Simulation summary

DFT (PBEsol) gives Pt3O8 (R-3) (-1% biaxial strain in the (0001) plane) an average DOS within approximately ±0.4 eV of the Fermi level of 0.621 states/eV per atom, an elastic strain energy of 2.150 meV/atom and an average in-plane stress (σ$_{xx}$ + σ$_{yy}$)/2 (tensile > 0) of -2.983 GPa.

revTPSS gives Mn$_{3}$Fe$_{2}$Pd (P3m1, #156) (lattice parameters set to Mn$_{3}$Fe$_{2}$Ni values) a theoretical bandgap of 0.00 eV.

MS2 gives PtPd$_{2}$Cu (P4/mmm, #123) (remark: doubtful: it includes the strain energy of another functional's geometry) a formation energy per atom of -0.07 eV atom⁻¹.

HSE06 hybrid DFT predicts that LuAgS2 (I41md) has a theoretical E$_{g}$^dir of 3.167 eV and a direction-averaged hole mass m$_{h}$ (harmonic mean) of 0.512 m0.